compound  case  theory  Si-O distance (bond to the leaving group) [Å]  magnitude of the imaginary frequency [cm-1]
the second transition state in the aqueous cleavage of the Si-O bond of SiH(OH)2-OSiH3 (a cluster model of hydrogen silsesquioxane) by water (helped by H3PO4)  3 further explicit waters, etchant at 1 mol/L, associative path; at this point: H transfer  B3LYP-D4/C-PCM  1.791  630